At the DFT-r2SCAN level, NbN [Fm-3m] (in tension along [211], other stresses relaxed) (remark: not checked against measurements; in r2SCAN the structure is unstable, or nearly so, even before it's strained; earlier instabilities weren't tested) shows an ε_eng at peak tensile stress of 25 %.

At the RPBE level, MoP [P-6m2] (WC-type structure, in tension along [0001], other stresses relaxed) (remark: not checked against measurements; in r2SCAN an instability sets in before the peak) shows an ε_eng at peak tensile stress of 37.5 %.

At the DFT-r2SCAN level, Co [P63/mmc] (in tension along [2-1-13], other stresses relaxed) (remark: not checked against measurements; this functional wrongly puts hcp cobalt above fcc, which may make its peak early; in PBEsol an instability sets in before the peak) shows an ε_eng at peak tensile stress of 7.0 %.

According to RPBE, TiB2 [P6/mmm] (AlB2-type structure, in tension along [0001], other stresses relaxed) (remark: not checked against measurements; in r2SCAN an instability sets in before the peak) has an ε_eng at peak tensile stress of 32.5 %.